compound & symmetry & system & method & result \\
\hline
SiC & P63mc & Cl on C's site at the Si core of the Frank partial of vacancy type, 4H polytype, Burgers vector 1/4[0001], line along ⟨11-20⟩, fault plane (0001), lowest core structure found, one defect per 12.3 Å of line & r2SCAN meta-GGA & nearest-neighbor distance of Cl at the dislocation core, charge state +1 2.20 Å; Löwdin charge on Cl at the dislocation core in charge state +1 0.07 e; separation between the most favourable binding site and the centre of the dislocation core in charge state +1 0.8 Å; excess Voronoi volume of its most stable site in the clean dislocation core, for charge state +1 8.6 % \\
gold & Fm-3m & chlorine interstitial at the 60-degree dislocation with a 1/2⟨110⟩ Burgers vector, b = 1/2⟨110⟩, ξ ∥ ⟨110⟩, (111) glide plane, defect repeated periodically every 8.7 Å along the line & DFT (PBEsol) & d$_{NN}$(Cl) at the dislocation core 2.48 Å; Löwdin Q(Cl), core site -0.42 e; distance of the lowest-energy site from the dislocation core centre 2.5 Å; excess Voronoi volume of its most stable site in the clean dislocation core 2.4 % \\
tantalum metal & Im-3m & Cl interstitial at the 1/2⟨111⟩ edge dislocation, b = 1/2⟨111⟩, ξ ∥ ⟨112⟩, (110) glide plane, defect repeated periodically every 8.0 Å along the line & DFT (PBEsol) & d$_{NN}$(Cl) at the dislocation core 2.37 Å; Löwdin Q(Cl), core site 0.34 e; distance of the lowest-energy site from the dislocation core centre 1.4 Å; excess Voronoi volume of its most stable site in the clean dislocation core 4.9 % \\